DFT results

| compound | symmetry | case | lab value | functional | result |
|---|---|---|---|---|---|
| Fe5Al3 | No. 65 | uniaxial strain ε = +0.75% along [001] | - | BEEF-vdW | magnetic moment 0.95 μ_B/atom |
| Cs3RbBr4 | Im-3m | - | - | DFT-PBEsol | bulk elastic modulus 16 GPa |
| Sc2O3 | No. 160 | - | Sc2O3 (Ia-3): band gap = 6.0 eV (approximate) | AM05 | computed lowest direct band-gap energy E_dir 3.630 eV |
| CsCdCoH6 | P312 | at 12 GPa | - | PET-OMat-S (machine-learned potential) | volume 10.9 Å³ per atom |